1. Cu(100) (clean surface), reaction [C4H9S]* + Ru(EtCp)2 → EtCp* + [C4H9S]Ru(EtCp) (Ru(EtCp)2 = bis(ethylcyclopentadienyl)ruthenium) at a full inhibitor layer of butanethiol (bound by BuSH → C4H9S* + ½ H2; 5.9 per nm²), less one molecule per cell,, 1.01 nm² cell, gas at 10 Pa: transition-state theory on optB88-vdW//r2SCAN+rVV10 (remark: not checked against measurements; a higher saddle may lie on the way; an inhibitor lifts off the surface, over an unknown barrier; crowded by its periodic images; from a constrained structure, not a true saddle; includes a rearrangement of the surface; the reference layer relaxed to a lower form; the separated products may be too high; the top may be a constrained point on the way into the layer; with estimated vibrations) lg(r_net / s⁻¹) per site, competing pathways excluded, T = 150 °C -30.7, lg(r_net / s⁻¹) per site, competing pathways excluded, T = 250 °C -24.0, lg(r_net / s⁻¹) per site, competing pathways excluded, T = 350 °C -19.5
2. a-SiO2 with an OH site density of 4.1 sites/nm², reaction O-H* + MoCl5 → O-MoCl4* + HCl at a full inhibitor layer of (dimethylamino)dimethyl(octyl)silane (bound by SiMe2(nOct)(NMe2) + H* → SiC10H23* + C2H7N; 2.8 per nm²), less one molecule per cell,, 1.45 nm² cell, gas at 10 Pa: transition-state theory on optB88-vdW//r2SCAN+rVV10 (remark: not checked against measurements; one patch of a glass that a learned potential made; the reference layer relaxed to a lower form; the slab has a lower form; with estimated vibrations) lg(r_net / s⁻¹) per site, competing pathways excluded, T = 250 °C -0.7, lg(r_net / s⁻¹) per site, competing pathways excluded, T = 400 °C -1.1, lg(r_net / s⁻¹) per site, competing pathways excluded, T = 550 °C -1.2
3. a-HfO2 with an OH site density of 6.7 sites/nm², reaction O-[C6H15Si]* + HfCl4 → O-HfCl3* + [C6H15Si]Cl at a full inhibitor layer of butyl(dimethylamino)dimethylsilane (bound by SiMe2(nBu)(NMe2) + H* → SiC6H15* + C2H7N; 2.5 per nm²), 1.19 nm² cell, gas at 10 Pa: transition-state theory on ωB97M-V//r2SCAN+rVV10 (remark: not checked against measurements; one patch of a glass that a learned potential made; with estimated vibrations) lg(r_net / s⁻¹) per site, competing pathways excluded, T = 150 °C -17.8, lg(r_net / s⁻¹) per site, competing pathways excluded, T = 250 °C -14.8, lg(r_net / s⁻¹) per site, competing pathways excluded, T = 350 °C -12.8
4. amorphous Al2O3 with 7.2 OH per nm², carrying the product of O-H* + RuCpEt(CO)2 → O-RuEt(CO)2* + CpH, reaction RuEt(CO)2* + H2 → RuH(CO)2* + C2H6, 1.11 nm² cell, gas at 10 Pa: transition-state theory on r2SCAN+rVV10 (remark: not checked against measurements; a higher saddle may lie on the way; one patch of a glass that a learned potential made; the precursor's own reaction is doubtful; the slab has a lower form) lg(r_net / s⁻¹) per site, competing pathways excluded, T = 150 °C -4.1, lg(r_net / s⁻¹) per site, competing pathways excluded, T = 250 °C -2.9, lg(r_net / s⁻¹) per site, competing pathways excluded, T = 350 °C -2.0, lg(r_net / s⁻¹) per site, competing pathways excluded, T = 450 °C -1.4
5. Ru(0001) (clean surface), reaction Ru(EtCp)2 → C14H17Ru* + H* (by C-H scission; Ru(EtCp)2 = bis(ethylcyclopentadienyl)ruthenium) at a full inhibitor layer of (tert-butyl)(dimethylamino)dimethylsilane (bound by SiMe2(tBu)(NMe2) → SiC8H20N* + ½ H2; 1.9 per nm²), 1.57 nm² cell, gas at 10 Pa: transition-state theory on optB88-vdW//r2SCAN+rVV10 (remark: not checked against measurements; an unconfirmed saddle; assumes that the H is carried off; the inhibitors move aside, over an unknown barrier; with estimated vibrations) lg(r_net / s⁻¹) per site, competing pathways excluded, T = 150 °C -12.1, lg(r_net / s⁻¹) per site, competing pathways excluded, T = 250 °C -10.1, lg(r_net / s⁻¹) per site, competing pathways excluded, T = 350 °C -8.7
6. W(110) (clean surface), reaction C8H18O3P* → C8H18O2P* + O* at a full inhibitor layer of octylphosphonic acid (bound by OctPO3H2 → PC8H18O3* + ½ H2; 5.4 per nm²), 1.48 nm² cell: transition-state theory on r2SCAN+rVV10 (remark: this method missed its lab check on layers' densities and losses; an unconfirmed saddle; faster ways of decomposing weren't searched; the product can fall back, so it assumes a further step that takes 1 s; the products may lie far above their lowest places; the saddle covers only part of the step; with estimated vibrations) lg(r_net / s⁻¹) per site, competing pathways excluded, T = 150 °C 1.9, lg(r_net / s⁻¹) per site, competing pathways excluded, T = 250 °C 2.7, lg(r_net / s⁻¹) per site, competing pathways excluded, T = 350 °C 2.3, lg(r_net / s⁻¹) per site, competing pathways excluded, T = 450 °C 1.9
7. pristine TiN(100), reaction C2H5S* + H2 → C2H6S + H* at a full inhibitor layer of diethyl sulfide (bound by Et2S → C2H5S* + C2H5*; 2.2 per nm²), 1.78 nm² cell, gas at 10 Pa: transition-state theory on optB88-vdW//r2SCAN+rVV10 (remark: r2SCAN+rVV10 missed its lab check on layers' densities and losses) lg(r_net / s⁻¹) per site, competing pathways excluded, T = 150 °C -13.0, lg(r_net / s⁻¹) per site, competing pathways excluded, T = 250 °C -9.2, lg(r_net / s⁻¹) per site, competing pathways excluded, T = 350 °C -6.6, lg(r_net / s⁻¹) per site, competing pathways excluded, T = 450 °C -4.7
8. wurtzite CoO(0001) with 5.7 bridging OH per nm² (a model of cobalt's native oxide), reaction C3H9OSi* + H2O → C3H10OSi + OH* at a full inhibitor layer of (dimethylamino)trimethylsilane (bound by SiMe3(NMe2) + H* → SiC3H9* + C2H7N; 2.8 per nm²), 1.40 nm² cell, gas at 10 Pa: transition-state theory on optB88-vdW//r2SCAN+rVV10 (remark: r2SCAN+rVV10 missed its lab check on layers' densities and losses; a higher saddle may lie on the way; includes a rearrangement of the surface; the saddle may be that of another motion; the top comes before the co-reactant splits; this method nearly closes the oxide's gap) lg(r_net / s⁻¹) per site, competing pathways excluded, T = 150 °C -4.1, lg(r_net / s⁻¹) per site, competing pathways excluded, T = 250 °C -3.1, lg(r_net / s⁻¹) per site, competing pathways excluded, T = 350 °C -2.5, lg(r_net / s⁻¹) per site, competing pathways excluded, T = 450 °C -2.1
9. OH-terminated a-MoO3 (4.1 OH/nm²) as a model for molybdenum native oxide, reaction C4H10O3P* + H2O → BuPO3H2 + OH* at a full inhibitor layer of butylphosphonic acid (bound by BuPO3H2 + OH* → PC4H10O3* + H2O; 3.4 per nm²), 1.46 nm² cell, gas at 10 Pa: transition-state theory on r2SCAN+rVV10 (remark: this method missed its lab check on layers' densities and losses; from a constrained structure, not a true saddle; one patch of a glass that a learned potential made; with estimated vibrations) lg(r_net / s⁻¹) per site, competing pathways excluded, T = 150 °C -8.7, lg(r_net / s⁻¹) per site, competing pathways excluded, T = 250 °C -6.4, lg(r_net / s⁻¹) per site, competing pathways excluded, T = 350 °C -4.9, lg(r_net / s⁻¹) per site, competing pathways excluded, T = 450 °C -3.7
10. Si(100)-(2×1), with one H on each dimer atom, carrying the product of Si-H* + MoCp2H2 → Si-MoH2(C5H5)* + CpH, reaction MoH2(C5H5)* + H2 → MoH3* + CpH, 1.18 nm² cell, gas at 10 Pa: transition-state theory on ωB97M-V//r2SCAN+rVV10 (remark: not checked against measurements; a barrierless path may exist; a higher saddle may lie on the way; the precursor's own reaction is doubtful; the product can fall back, so it assumes a further step that takes 1 s; the saddle covers only part of the step) lg(r_net / s⁻¹) per site, competing pathways excluded, T = 150 °C -17.7, lg(r_net / s⁻¹) per site, competing pathways excluded, T = 250 °C -14.0, lg(r_net / s⁻¹) per site, competing pathways excluded, T = 350 °C -13.0, lg(r_net / s⁻¹) per site, competing pathways excluded, T = 450 °C -12.7
11. OH-covered Cu2O(100) (5.6 bridging OH per nm²), a model for native Cu oxide, reaction Si(nPr)(OMe)3 → Si(nPr)(OMe)2* + OMe* (with one of the surface's OH pulled off it and onto the Si in the product's settled form, so that the unit has no bond to the surface; Si(nPr)(OMe)3 = trimethoxy(propyl)silane), 1.43 nm² cell, gas at 10 Pa: transition-state theory on optB88-vdW//r2SCAN+rVV10 (remark: r2SCAN+rVV10 missed its lab check on sticking probabilities; a lower path may exist; a product has no bond to the surface, and might desorb; the product can fall back, so it assumes a further step that takes 1 s; with estimated vibrations) lg(r_net / s⁻¹) per site, competing pathways excluded, T = 150 °C -5.7, lg(r_net / s⁻¹) per site, competing pathways excluded, T = 250 °C -5.8, lg(r_net / s⁻¹) per site, competing pathways excluded, T = 350 °C -7.4, lg(r_net / s⁻¹) per site, competing pathways excluded, T = 450 °C -8.8
12. pristine C54-TiSi2(001), reaction [C2H5O]* + MoCl5 → Cl* + [C2H5O]MoCl4* at a full inhibitor layer of ethanol (bound by EtOH → C2H5O* + H*; 5.1 per nm²), less one molecule per cell,, 1.57 nm² cell, gas at 10 Pa: transition-state theory on r2SCAN+rVV10 (remark: not checked against measurements; from a constrained structure, not a true saddle; the product can fall back, so it assumes a further step that takes 1 s; the slab has a lower form; with estimated vibrations) lg(r_net / s⁻¹) per site, competing pathways excluded, T = 250 °C -5.4, lg(r_net / s⁻¹) per site, competing pathways excluded, T = 400 °C -3.8, lg(r_net / s⁻¹) per site, competing pathways excluded, T = 550 °C -3.1
13. Mo(110) (clean surface), reaction Si(OH)(OtBu)3 → Si(OtBu)3* + OH* (Si(OH)(OtBu)3 = tris(tert-butoxy)(hydroxy)silane) at a full inhibitor layer of butanethiol (bound by BuSH → C4H9S* + ½ H2; 5.9 per nm²), 1.54 nm² cell, gas at 10 Pa: transition-state theory on rev-vdW-DF2//r2SCAN+rVV10 (remark: not checked against measurements; a structure isn't fully relaxed; a surface atom is drawn up, over an unknown barrier; from a constrained structure, not a true saddle; the final products' energy is unknown; with estimated vibrations) lg(r_net / s⁻¹) per site, competing pathways excluded, T = 150 °C -107.7, lg(r_net / s⁻¹) per site, competing pathways excluded, T = 250 °C -87.8, lg(r_net / s⁻¹) per site, competing pathways excluded, T = 350 °C -74.3